When CdMg2Zn2STe4 (space group Cm, No. 8) is calculated with AM05 (remark: doubtful: it includes the strain energy of another functional's geometry), the E_f is -0.6 eV per atom.
When VIr (space group Pm-3m, No. 221) is calculated with LAK, the E_f is -0.5 eV per atom.